diamond cubic Si, point defect Os_i, charge 0, spin 1, about Td symmetry, nucleus: Si with 4 Si at 2.35 to 2.36 Å, 4.51 Å from the atom with the most spin, mean of 12 alike by HSE06 (remark: the isotropic part lacks core polarization) -> isotropic ²⁹Si hyperfine coupling a -11.9 MHz, axial ²⁹Si hyperfine coupling b (A∥ = a + 2b) -0.85 MHz
4H-SiC in P63mc, P_C–V_C center, 4H polytype, charge 0, spin 1/2, on the hexagonal site of C and the quasi-cubic site of C, about Cs symmetry, nucleus: Si with 3 C at 1.90 to 1.92 Å, with the most spin, mean of 2 alike by r2SCAN on HSE06 geometries (remark: this charge is never the stable one; the isotropic part lacks core polarization) -> isotropic ²⁹Si hyperfine coupling a -287 MHz, axial ²⁹Si hyperfine coupling b (A∥ = a + 2b) -28.3 MHz
β-Si3N4 in P63/m, Si_N–O_i center, charge 0, spin 1/2, on the N site with 3 Si at a mean 1.74 Å, about C1 symmetry, nucleus: Si with 4 N at 1.72 to 1.82 Å, 3.0 Å from the atom with the most spin by DD-PBE0 on HSE06 geometries (remark: this charge is never the stable one; the isotropic part lacks core polarization) -> isotropic ²⁹Si hyperfine coupling a -19.3 MHz, axial ²⁹Si hyperfine coupling b (A∥ = a + 2b) -0.66 MHz